Simulation summary

| Compound | Space group | Method | Result |
|---|---|---|---|
| CsAgTiF6 (cesium silver titanium fluoride) | P312, trigonal | r²SCAN | basal-plane hole effective mass 21 m_0 |
| Y-Cu-Sn compound Y2CuSn3 | Fmmm, orthorhombic | r²SCAN | reflectance at 450 nm 51 %; reflectance at 550 nm 57 %; reflectance at 633 nm 60 %; reflectance at 650 nm 60 % |
| Ni-Pt-Ga compound Ni6Pt5Ga | Immm, orthorhombic | r²SCAN | normalized volume derivative of the magnetic moment, (V/M)(dM/dV) 1.36; hydrostatic bulk modulus 221 GPa |
| AuP2 (gold phosphide) | Cmmm, orthorhombic | r²SCAN | reflectance at 450 nm 34 %; reflectance at 550 nm 43 %; reflectance at 633 nm 48 %; reflectance at 650 nm 49 % |
| Y-Ir-Ga compound Y2Ir3Ga | R-3m, rhombohedral | r²SCAN | stiffness coefficient c11 297 GPa; stiffness coefficient c12 104 GPa; stiffness coefficient c13 123 GPa; stiffness coefficient c33 284 GPa; stiffness coefficient c44 44.0 GPa; stiffness coefficient c14 8.8 GPa |
| Cu-Ag compound Cu3Ag | P4/mmm, tetragonal | r²SCAN | atomic volume 12.9 Å³/atom |
| Ba2NiPuO6 (barium nickel plutonium oxide) | Fm-3m, cubic | r2SCAN+U | NN Ni–O separation 2.07 angstrom; NN Pu–O separation 2.07 angstrom; NN Ba–O separation 2.93 angstrom |
| Ba2BeNpSe5 (barium beryllium neptunium selenide) | Cmc21, orthorhombic | r2SCAN+rVV10 | beryllium electric field gradient (V_zz) -0.37 ×10²¹ V/m²; quadrupole asymmetry parameter for beryllium 0.29; Be quadrupolar coupling constant C_Q (absolute value) 0.471 MHz; maximum beryllium nuclear quadrupole resonance (NQR) frequency 0.239 MHz |